We ran PBEsol on an Cu adatom at a close-packed step on Cu(100) with Ag at alternate step-edge sites (remark: the adatom is metastable, as it's lower once it enters or rearranges the surface; the added element's arrangement is assumed) and found that its energy at the step's foot relative to the terrace is -0.489 eV.
When an Mo adatom at a close-packed step on Mo(110) with Sn at alternate step-edge sites is calculated with RPBE (remark: the adatom is metastable, as it's lower once it enters or rearranges the surface; the added element's arrangement is assumed), the energy at the step's foot relative to the terrace is -0.399 eV.